- zinc-blende ZnSe [F-43m], Al on Zn's site next to a vacancy of Zn, charge -1, atom: Se with 3 Zn at 2.38 to 2.39 Å, 2.3 Å from the defect: r²SCAN Se Bader charge q (ground state) -0.74 e, defect-induced change in the Bader charge on selenium 0.06 e